Q: What does revTPSS give for H$_6$MnNaRb$_2$ (11-20) in P-3m1 (11.9 Å film)?
A: The magnetic moment is 0.20 μB/atom.

Q: What does PBEsol+SOC give for ordered Fe$_2$Se$_{1.5}$S$_{1.5}$ in R32?
A: The magnetic moment is 0.16 μB/atom.

Q: What does PBEsol give for FHoO (10-11) in R-3m (6.4 Å film)?
A: The magnetic moment is 1.33 μB/atom.

Task: estimate the PBEsol result for CoNi$_2$Ru (10-10) in R-3m (6.6 Å film).
Answer: magnetic moment 0.73 μB/atom

Q: What does LDA give for CoO$_6$PtSr$_2$ (100) in I4/m (7.9 Å film)?
A: The magnetic moment is 0.32 μB/atom.

Q: What does BEEF-vdW give for CuSb$_2$U (101) in P4/nmm (7.8 Å film)?
A: The magnetic moment is 0.65 μB/atom.

Task: estimate the r2SCAN result for FeNi$_3$ (11-20) in R-3m (3.7 Å film).
Answer: magnetic moment 1.33 μB/atom

Task: estimate the PBEsol result for CoNi$_4$ in I4/m.
Answer: magnetic moment 0.83 μB/atom

Q: What does r2SCAN give for the (010) surface of La2NiTiO6 in P21/c (11.1 Å film)?
A: The magnetic moment is 0.20 μB/atom.

Q: What does HSE06 give for AlFeIrNb (110) in F-43m (6.4 Å film)?
A: The magnetic moment is 0.44 μB/atom.

Q: What does HSE06 give for Co$_2$PdPt in P4/mmm (remark: doubtful: the cells may be in different spin or electronic states, so their differences needn't come from the stated change)?
A: The magnetic moment is 1.25 μB/atom.

Q: What does r2SCAN+rVV10 give for NiPt$_3$ (110) in Pmmm (8.8 Å film)?
A: The magnetic moment is 0.54 μB/atom.

Q: What does r2SCAN+rVV10 give for Co2PtNi3Al6 in P2/m?
A: The magnetic moment is 0.18 μB/atom.

Q: What does PBEsol give for Fe$_4$Ni$_3$Pt (11-20) in R3m (6.4 Å film) (remark: doubtful: the cells may differ in a second way, such as a distortion that only some of them made, so their differences needn't come from the stated change)?
A: The magnetic moment is 1.68 μB/atom.

Q: What does PBEsol give for the (100) surface of Gd2Au2Sn in P4/mbm (3.9 Å film)?
A: The magnetic moment is 2.87 μB/atom.

Task: estimate the mBEEF result for FeMnSi$_2$Y (100) in I-4m2 (3.8 Å film).
Answer: magnetic moment 1.10 μB/atom

Q: What does OFR2 give for MnNiCu2 in I-4m2?
A: The magnetic moment is 1.04 μB/atom.

Q: What does r2SCAN give for CoMnNi$_2$Pt$_2$ in P2/m?
A: The magnetic moment is 1.34 μB/atom.

Q: What does r2SCAN give for the (100) surface of FePd6Zn5 in C2/m (13.0 Å film)?
A: The magnetic moment is 0.30 μB/atom.

Q: What does LDA give for the (100) surface of Co2AgCu in I4/mmm (8.9 Å film)?
A: The magnetic moment is 0.90 μB/atom.

Task: estimate the HSE06 result for AuInNi$_2$ (100) in I-4m2 (3.8 Å film).
Answer: magnetic moment 0.41 μB/atom

Task: estimate the PBEsol result for HoFe3B2 in P6/mmm.
Answer: magnetic moment 1.15 μB/atom

Task: estimate the r2SCAN result for Ga$_2$MnPd in P4/mmm.
Answer: magnetic moment 0.69 μB/atom

Q: What does r2SCAN give for a nanosheet of F$_{12}$NiTa$_2$ in P-1 (1 layer)?
A: The magnetic moment is 0.13 μB/atom.